Computed values

MgFeF6 in C2/c; r2SCAN+U (remark: the magnetic order is undecided); total magnetic moment per atom: 0.00 μB per atom
Ti2OsPd in Fm-3m; DFT-PBE; total magnetic moment per atom: 0.00 μB per atom
SrMnCl4 in I41/a, compare: mixture; DFT-PBE; volume per atom (PBE): 26.91 Å³/atom; PBE formation energy: -1.817 eV atom⁻¹; largest atom-resolved magnetic moment from GGA-PBE: 4.21 Bohr magnetons
Tl2AgI3 in R-3; HSEsol; total magnetic moment per atom: 0.00 μB per atom
La2NiSb2 in P63/mmc; DFT-r2SCAN; total magnetic moment per atom: 0.00 μB per atom
Rb3CoFe3O8 in P1; r2SCAN+U; formation energy per atom: -1.61 eV atom⁻¹
LaNiRuSi2 in I-4m2; DFT-r2SCAN; formation energy per atom: -0.82 eV atom⁻¹
Lu2ZnHfO6 in P21; r2SCANh; calculated E_g: 5.03 eV